Calculated properties

G0W0 from r2SCAN + r2SCAN relaxation energies gives Ag$_\text{Bi}$ in Aurivillius-phase SrBi$_{2}$Ta$_{2}$O$_{9}$ (space group Cmc2$_{1}$, no. 36) (remark: less sure for a partly filled d or f shell; the host's gap is unsure; not converged with the cell's size; not checked against measurements) a transition level above valence band (+3/+2) of 0.71 eV and a transition level above valence band (0/-2) of 1.47 eV.
rev-vdW-DF2 gives a vacancy of In beside an adatom of H in free-standing monolayer InSe (remark: one charge is never the lowest in HSE06 (negative U); such values missed their lab check) a transition level above valence band (+1/0) of -0.12 eV, a transition level below conduction band (+1/0) of 1.58 eV and a transition level relative to the vacuum level (+1/0) of -6.28 eV.
r2SCAN+rVV10 on r2SCAN geometries predicts that an extra Rh atom in OSG (SiCOH) in which one quarter of the bridges are CH$_{2}$ (ground-state site in each structural model, averaged over models) (remark: not checked against measurements; the glass is a bond-switching model; inside a band) has a transition level above valence band (+3/+2) of -1.23 eV and a transition level above valence band (+2/+1) of -0.08 eV.
HSE06 gives Co$_\text{In}$ in ZnInGaO$_{4}$ (space group R3m, no. 160) (remark: less sure for a partly filled d or f shell; the host's gap may be too narrow; this method missed its lab check) a transition level above valence band (+1/0) of 0.64 eV, a transition level below conduction band (+1/0) of 2.42 eV, a transition level above valence band (0/-1) of 2.05 eV and a transition level below conduction band (0/-1) of 1.00 eV.
HSE06 + a hydrogenic model with r2SCAN's band mass gives Cu$_\text{i}$ in CdTe (remark: a lower state may be missing; spin-orbit coupling matters here, and is left out; less sure for a partly filled d or f shell; this method missed its lab check) a transition level above valence band (+1/0) of 1.56 eV and a transition level below conduction band (+1/0) of 0.01 eV.
r2SCAN+rVV10 with HSE06 band edges gives Pt on Mo's site in 2H-MoTe2 (space group P63/mmc) (remark: spin-orbit coupling matters here, and is left out; less sure for a partly filled d or f shell) a transition level above valence band (+1/0) of 0.49 eV, a transition level below conduction band (+1/0) of 0.70 eV, a transition level above valence band (0/-1) of 0.80 eV and a transition level below conduction band (0/-1) of 0.39 eV.
HSE06 predicts that S on O's site next to a vacancy of Ga in β-Ga2O3 (space group C2/m) (on the Ga site with 4 O neighbours at a mean 1.84 Å and the O site with 3 Ga neighbours at a mean 1.91 Å, net spin 0 μB at charge -1 and 1 μB at charge -2, in a metastable form at charge -1) (remark: the same atoms are lower as another defect; one charge is never the lowest (negative U)) has a transition level above valence band (-1/-2) of 2.69 eV and a transition level below conduction band (-1/-2) of 1.51 eV.
DD-RSH-CAM gives Nb$_\text{Al}$ in Al$_{7}$BN$_{8}$ (space group Cm, no. 8) (chemically ordered alloy, 4b site, 4 N neighbors, mean bond length 1.90 Å) (remark: less sure for a partly filled d or f shell; a charge may not be stable; the carriers may be the host's own) a transition level above valence band (-2/-3) of 5.72 eV, a transition level below conduction band (-2/-3) of 0.18 eV, a transition level above valence band (-3/-4) of 5.85 eV and a transition level below conduction band (-3/-4) of 0.04 eV.
HSE06 gives Re on Nb's site in ferroelectric LiNbO3 (space group R3c) (remark: spin-orbit coupling matters here, and is left out; less sure for a partly filled d or f shell; the carriers may be the host's own; a charge may not be stable; the host's gap is unsure) a transition level above valence band (-1/-4) of 4.80 eV and a transition level below conduction band (-1/-4) of 0.33 eV.
HSE06 predicts that Cu$_\text{Al}$ in ordered In$_{0.25}$Al$_{0.75}$As (space group P$\bar{4}$3m, no. 215) (chemically ordered alloy) (remark: less sure for a partly filled d or f shell; this method missed its lab check) has a transition level above valence band (0/-1) of 0.50 eV, a transition level below conduction band (0/-1) of 1.66 eV, a transition level above valence band (-1/-2) of 0.98 eV and a transition level below conduction band (-1/-2) of 1.17 eV.
r2SCAN gives Re on Ti's site in tetragonal SrTiO3 (space group I4/mcm) (net spin 0 μB at charge +3 and 1 μB at charge +2) (remark: depends on the cell's size; may include a distortion of the host itself; this method missed its lab check) a transition level above valence band (+3/+2) of 1.61 eV and a transition level below conduction band (+3/+2) of 0.69 eV.
HSE06 + a hydrogenic model with r2SCAN's band mass predicts that Gd$_\text{Mo}$ in 3R-MoS$_{2}$ (space group R3m, no. 160) (remark: the carriers may be the host's own; not checked against measurements; 4f levels left out) has a transition level above valence band (0/-1) of 0.08 eV and a transition level below conduction band (0/-1) of 1.21 eV.
r2SCAN with HSE06 band edges predicts that Br on O's site in ferroelectric LiTaO3 (space group R3c) (remark: an unsure finite-size correction; the host's gap is unsure; this method missed its lab check) has a transition level above valence band (+5/+3) of 1.21 eV and a transition level below conduction band (+5/+3) of 4.23 eV.
r2SCAN with HSE06 band edges predicts that Ni$_\text{i}$ in Si$_{2}$CN$_{4}$ (space group Aea2, no. 41) (remark: a lower state may be missing; less sure for a partly filled d or f shell; a charge may not be stable; the host's gap may be too narrow) has a transition level above valence band (0/-1) of 3.94 eV, a transition level below conduction band (0/-1) of 1.83 eV, a transition level above valence band (-1/-2) of 4.07 eV and a transition level below conduction band (-1/-2) of 1.70 eV.
HSE06 predicts that Sc$_\text{Si}$ in 3C-SiC (space group F$\bar{4}$3m, no. 216) (lowest-energy structure taken separately for each charge) (remark: the spin is unsure; not checked against measurements) has a transition level above valence band (+1/0) of 0.05 eV, a pressure coefficient of the transition level's height above the valence band (+1/0) of 1 meV/GPa and a pressure coefficient of the transition level's depth below the conduction band (+1/0) of -4 meV/GPa.
DD-RSH-CAM predicts that Au$_\text{Sb}$ in stibnite Sb$_{2}$S$_{3}$ (4c site, 6-fold coordinated by sulfur, average site–S distance 2.84 Å) (remark: spin-orbit coupling matters here, and is left out; less sure for a partly filled d or f shell; a charge may not be stable) has a transition level above valence band (0/-1) of 0.67 eV, a transition level below conduction band (0/-1) of 1.14 eV, a transition level above valence band (-1/-2) of 0.72 eV and a transition level below conduction band (-1/-2) of 1.10 eV.